Computed values

r2SCAN meta-GGA run on antipolar orthorhombic (Pbca) Hf0.75Zr0.25O2 with Sr on 3.12% of the cation sites and compensating vacancies on 1.56% of the O sites, stress-free, one quasi-random Hf23Zr8SrO63 cell (remark: not checked against measurements) finished: min(a_pc, b_pc, c_pc) = 5.023 Å, intermediate edge length of the pseudocubic cell = 5.100 Å, longest pseudocubic lattice parameter = 5.257 Å
r2SCAN meta-GGA run on polar orthorhombic (Pca21) Hf0.5Zr0.5O2 with Sc on 12.5% of the cation sites and compensating vacancies on 3.12% of the O sites, clamped to the polar phase's (111) plane at +2% biaxial strain, in its own lowest orientation, one quasi-random Hf14Zr14Sc4O62 cell (remark: not checked against measurements; the best-oriented polar phase is strongly distorted) finished: min(a_pc, b_pc, c_pc) = 5.096 Å, intermediate edge length of the pseudocubic cell = 5.125 Å, longest pseudocubic lattice parameter = 5.277 Å
DFT-LDA run on co-substituted antipolar Pbca-ZrO2 with Y at a cation fraction of 6.25% and H at an anion fraction of 3.12%, fully relaxed, single Zr30Y2O62H2 SQS (remark: not checked against measurements) finished: min(a_pc, b_pc, c_pc) = 4.999 Å, intermediate edge length of the pseudocubic cell = 5.050 Å, longest pseudocubic lattice parameter = 5.218 Å
DFT-LDA run on Mg:Hf0.5Zr0.5O2 in the antipolar Pbca phase, 6.25 cation% Mg, with compensating V_O on 3.12% of O sites, in-plane cell vectors of the polar phase's (111) plane scaled by 0% biaxial strain, own orientation of lowest energy, one special quasi-random Hf15Zr15Mg2O62 cell (remark: not checked against measurements) finished: min(a_pc, b_pc, c_pc) = 4.968 Å, intermediate edge length of the pseudocubic cell = 5.039 Å, longest pseudocubic lattice parameter = 5.169 Å
r2SCAN+rVV10 run on Y-substituted m-phase Hf0.25Zr0.75O2 (P21/c) with an Y cation fraction of 6.25% and a compensating O-vacancy fraction of 1.56%, fully relaxed, single Zr23Hf7Y2O63 SQS finished: min(a_pc, b_pc, c_pc) = 5.161 Å, intermediate edge length of the pseudocubic cell = 5.216 Å, longest pseudocubic lattice parameter = 5.323 Å
DFT-LDA run on P42/nmc tetragonal ZrO2 containing 6.25% magnesium and 12.5% tantalum on the metal sites, fully relaxed, single Zr26Ta4Mg2O64 SQS (remark: not checked against measurements) finished: min(a_pc, b_pc, c_pc) = 5.009 Å, intermediate edge length of the pseudocubic cell = 5.020 Å, longest pseudocubic lattice parameter = 5.117 Å
r2SCAN meta-GGA run on monoclinic Hf0.5Zr0.5O2, space group P21/c, with Sc on 12.5% and W on 6.25% of cation sites, fully relaxed, single Hf13Zr13Sc4W2O64 SQS (remark: not checked against measurements) finished: min(a_pc, b_pc, c_pc) = 5.114 Å, intermediate edge length of the pseudocubic cell = 5.184 Å, longest pseudocubic lattice parameter = 5.291 Å
DFT-LDA run on vacancy-compensated N-doped ZrO2 in the antipolar Pbca phase (anion sites 3.12% N, O sites 1.56% vacant), constrained to polar-phase (001) (ε_biaxial = -2%), own most stable orientation, Zr32O61N2 per cell (remark: not checked against measurements) finished: min(a_pc, b_pc, c_pc) = 4.920 Å, intermediate edge length of the pseudocubic cell = 5.104 Å, longest pseudocubic lattice parameter = 5.221 Å